## a-InGaZnO4 (cooling rate 3 K/ps), O atom (bonded to 1 In, 1 Ga and 2 Zn; 3.78 Å from the defect) at interstitial H (charge -1; as a hydroxyl; nearest metals Zn at 2.3 Å, Zn at 2.6 Å, Zn at 2.6 Å, In at 2.7 Å and Zn at 2.9 Å)
r²SCAN results
remark: not checked against measurements; a learned potential made the glass; metals trap two of the electrons, and in HSE06 such forms are almost never as stable as charge +1; includes a lasting rearrangement of the glass; without the cell's charged background, about 0.2 eV higher per unit of positive charge; with the core hole its sign may differ
O 1s binding energy shift in the initial-state approximation, relative to the O mean in the pristine film: -0.05 eV
initial-state O 1s core-level binding energy shift relative to the same atom in the defect-free structure: -0.03 eV